First-principles data

According to TASK, Pt₃Au(110) (Pmmm) (11.4-Å-thick slab) has a WF of 5.43 eV.

At the r2SCAN+SOC level, Ag₃SiTe₄(110) (Pmn2₁) (11.3-Å-thick slab) shows a WF of 5.21 eV.

At the r2SCAN meta-GGA level, Au₄ZnGe(010) (Fddd) (4.5-Å-thick slab) shows a WF of 4.90 eV.

At the DFT (PBEsol) level, a (001) film of MgZrSn (about 8 Å thick (on the ordered crystal's own axes), with Ge for the outermost Sn) shows a WF of 4.10 eV.

According to DFT (PBEsol), Mg₅La₄Y(110) (P4/mmm) (11.0-Å-thick slab) has a WF of 3.30 eV.

According to SOGGA, Rh₂Ge(100) (Pnma) (10.8-Å-thick slab) has a WF of 4.56 eV.

According to vdW-DF2, MnPdS₂(11-20) (R-3m) (7.8-Å-thick slab) has a WF of 5.01 eV.

According to r2SCAN meta-GGA, VMnFeCo(110) (F-43m) (4.0-Å-thick slab) (remark: doubtful) has a WF of 4.55 eV.

At the HISS level, the (110) surface of Rh5CuAl4 (P4/mmm) (8.4 Å film) shows a WF of 4.71 eV.

According to HSE06 hybrid DFT, As substituting for O in a sheet of GeO (12.5% As) (remark: doubtful) has a WF of 4.80 eV.

At the r2SCAN meta-GGA level, Ti₃MoN₂(100) (C2/m) (4.2-Å-thick slab) shows a WF of 3.15 eV.

According to r2SCAN+SOC, Pt₄PdZn₅(110) (P4/mmm) (8.0-Å-thick slab) has a WF of 4.65 eV.